Computed values

## formation of Rh(CH2CHCH2)* and CH3CHCH2* from Rh(CH2CHCH2)2* and H* on the Si-terminated (011) facet of MnP-type RhSi (b < a < c setting)
harmonic transition-state theory on rev-vdW-DF2 results
remark: this method missed its lab check on barriers; the saddle is only one stage's, and another may be higher; DFT didn't follow the whole path
log10 of the forward rate constant in s⁻¹ (200 °C, per site at unit coverages): 4.6
log10 of the forward rate constant in s⁻¹ (300 °C, per site at unit coverages): 6.3
log10 of the forward rate constant in s⁻¹ (400 °C, per site at unit coverages): 7.5
log10 of the backward rate constant in s⁻¹ (300 °C, per site at unit coverages): 1.9

## the reaction Al(C2H5)2* + CuI* → Al(C2H5)2I* + Cu* on Al-terminated θ-CuAl2(001)
harmonic transition-state theory on RPBE//rev-vdW-DF2 results
log10 of the forward rate constant in s⁻¹ (200 °C, per site at unit coverages): 3.7
log10 of the forward rate constant in s⁻¹ (300 °C, per site at unit coverages): 5.1
log10 of the forward rate constant in s⁻¹ (400 °C, per site at unit coverages): 6.1

## the reaction Ru(C2H5)Cp(CO)2* → Ru(C2H4)Cp(CO)2* + H* on Ru(0001) precovered with 1.9 (Cp) per nm², 1.59 nm² cell
harmonic transition-state theory on rev-vdW-DF2 results
remark: this method missed its lab check on clean surfaces' barriers; may be too fast, as any rise to the separated fragments isn't counted
log10 of the forward rate constant in s⁻¹ (200 °C): 4.8
log10 of the forward rate constant in s⁻¹ (300 °C): 6.2
log10 of the forward rate constant in s⁻¹ (400 °C): 7.3
log10 of the reaction probability per collision from the gas (300 °C, if the layer doesn't block it): 0.0

## the reaction MoO2* → MoO* + O* on Si-terminated Mo3Si(110)
harmonic transition-state theory on RPBE//rev-vdW-DF2 results
log10 of the forward rate constant in s⁻¹ (200 °C): -1.0
log10 of the forward rate constant in s⁻¹ (300 °C): 1.4
log10 of the forward rate constant in s⁻¹ (400 °C): 3.1
log10 of the backward rate constant in s⁻¹ (300 °C, per site at unit coverages): 9.6

## the reaction Ti(NH2)Br* + H* → Ti(NH2)* + HBr* on N/Ti-terminated TiN(100)
harmonic transition-state theory on RPBE//rev-vdW-DF2 results
remark: freeing the products takes more than this barrier; a lower minimum lies just before the saddle; a reactant or product has no intact minimum
log10 of the forward rate constant in s⁻¹ (200 °C, per site at unit coverages): -14.7
log10 of the forward rate constant in s⁻¹ (300 °C, per site at unit coverages): -9.8
log10 of the forward rate constant in s⁻¹ (400 °C, per site at unit coverages): -6.3

## step in which adsorbed CH3NCH2 and adsorbed O react to give adsorbed CH3NCH and adsorbed OH on W(110)
harmonic transition-state theory on RPBE//rev-vdW-DF2 results
log10 of the forward rate constant in s⁻¹ (200 °C, per site at unit coverages): -3.4
log10 of the forward rate constant in s⁻¹ (300 °C, per site at unit coverages): -0.5
log10 of the forward rate constant in s⁻¹ (400 °C, per site at unit coverages): 1.5
log10 of the backward rate constant in s⁻¹ (300 °C, per site at unit coverages): 4.6

## cyclo[CH2CH2CH2CHCH]* → cyclo[CH2CH2CHCHCH]* + H* on the Si-terminated (111) surface of CoSi2
harmonic transition-state theory on r2SCAN+rVV10//rev-vdW-DF2 results
remark: the same calculation in rev-vdW-DF2 missed its lab check on barriers
log10 of the forward rate constant in s⁻¹ (200 °C): 5.7
log10 of the forward rate constant in s⁻¹ (300 °C): 7.1
log10 of the forward rate constant in s⁻¹ (400 °C): 8.1
log10 of the backward rate constant in s⁻¹ (300 °C, per site at unit coverages): 5.5
log10 of the reaction probability per collision from the gas (300 °C): -2.1

## reaction Al(EtCp)Cl* → Al(EtCp)* + Cl* on Al/Ir-terminated IrAl(110)
harmonic transition-state theory on optB88-vdW//rev-vdW-DF2 results
remark: the same calculation in rev-vdW-DF2 missed its lab check on barriers
log10 of the forward rate constant in s⁻¹ (200 °C): -0.5
log10 of the forward rate constant in s⁻¹ (300 °C): 1.7
log10 of the forward rate constant in s⁻¹ (400 °C): 3.2
log10 of the backward rate constant in s⁻¹ (300 °C, per site at unit coverages): 4.8

## the reaction Ta(CH3O)3(NH)* → Ta(CH3OH)(CH3O)2N* on N-terminated ε-TaN(10-11)
harmonic transition-state theory on r2SCAN+rVV10//rev-vdW-DF2 results
remark: the same calculation in rev-vdW-DF2 missed its lab check on barriers
log10 of the forward rate constant in s⁻¹ (200 °C): 1.0
log10 of the forward rate constant in s⁻¹ (300 °C): 3.2
log10 of the forward rate constant in s⁻¹ (400 °C): 4.8
log10 of the backward rate constant in s⁻¹ (300 °C): 10.1

## the reaction CH3CH2CH2C* → CH3CH2CHC* + H* on Ru/Si-terminated CsCl-type RuSi(110)
harmonic transition-state theory on r2SCAN+rVV10//rev-vdW-DF2 results
remark: the same calculation in rev-vdW-DF2 missed its lab check on barriers
log10 of the forward rate constant in s⁻¹ (200 °C): 10.9
log10 of the forward rate constant in s⁻¹ (300 °C): 11.2
log10 of the forward rate constant in s⁻¹ (400 °C): 11.4
log10 of the backward rate constant in s⁻¹ (300 °C, per site at unit coverages): 9.2

## cleavage of chlorine from surface-bound Ta(CH3)Cl, with Ta(CH3) and Cl both staying adsorbed, on TaSi2(10-12) terminated by silicon
harmonic transition-state theory on r2SCAN+rVV10//rev-vdW-DF2 results
remark: the same calculation in rev-vdW-DF2 missed its lab check on barriers
log10 of the forward rate constant in s⁻¹ (200 °C): 4.9
log10 of the forward rate constant in s⁻¹ (300 °C): 6.5
log10 of the forward rate constant in s⁻¹ (400 °C): 7.6
log10 of the backward rate constant in s⁻¹ (300 °C, per site at unit coverages): 8.1

## the reaction Ti(Cp)* → Ti(cyclo[CCHCHCHCH])* + H* on Si/Ti-terminated C54-TiSi2(131) (axes a < b < c)
harmonic transition-state theory on RPBE//rev-vdW-DF2 results
log10 of the forward rate constant in s⁻¹ (200 °C): 3.1
log10 of the forward rate constant in s⁻¹ (300 °C): 4.8
log10 of the forward rate constant in s⁻¹ (400 °C): 6.0
log10 of the backward rate constant in s⁻¹ (300 °C, per site at unit coverages): 10.0

## the reaction CH3N(C)CH2CH2NCH2* → CH3N(C)CH2CH2NCH* + H* on Al/Ni-terminated NiAl(110)
harmonic transition-state theory on r2SCAN+rVV10//rev-vdW-DF2 results
remark: the same calculation in rev-vdW-DF2 missed its lab check on barriers
log10 of the forward rate constant in s⁻¹ (200 °C): 9.3
log10 of the forward rate constant in s⁻¹ (300 °C): 10.0
log10 of the forward rate constant in s⁻¹ (400 °C): 10.5
log10 of the backward rate constant in s⁻¹ (300 °C, per site at unit coverages): 7.2

## SiF2CH3(ads) → CH3(ads) + SiF2(ads) on Mo5Si3(110) with Si termination
harmonic transition-state theory on RPBE//rev-vdW-DF2 results
log10 of the forward rate constant in s⁻¹ (200 °C): 2.1
log10 of the forward rate constant in s⁻¹ (300 °C): 4.0
log10 of the forward rate constant in s⁻¹ (400 °C): 5.2
log10 of the backward rate constant in s⁻¹ (300 °C, per site at unit coverages): 4.3

## reaction Al(N(CH3)2)2(Cp)* → Al(N(CH3)2)(Cp)* + N(CH3)2* on Al-terminated γ-TiAl(110)
harmonic transition-state theory on RPBE//rev-vdW-DF2 results
log10 of the forward rate constant in s⁻¹ (200 °C): 10.1
log10 of the forward rate constant in s⁻¹ (300 °C): 10.7
log10 of the forward rate constant in s⁻¹ (400 °C): 11.1
log10 of the backward rate constant in s⁻¹ (300 °C, per site at unit coverages): 4.7
log10 of the reaction probability per collision from the gas (300 °C): -4.3

## decomposition of surface-bound CH3CH2OH to surface-bound CH3CHOH and H on Mo(110) with 10.7 coadsorbed F atoms per nm², 1.12 nm² surface supercell
harmonic transition-state theory on r2SCAN+rVV10//rev-vdW-DF2 results
remark: the same calculation in rev-vdW-DF2 missed its lab check on clean surfaces' barriers; the layer has a lower arrangement that the search missed; the barrier may be too high, as the path starts above the reactants' lowest state; the layer rearranges into a higher form than its reference, and a lower one may exist
log10 of the forward rate constant in s⁻¹ (200 °C): 2.1
log10 of the forward rate constant in s⁻¹ (300 °C): 3.9
log10 of the forward rate constant in s⁻¹ (400 °C): 5.3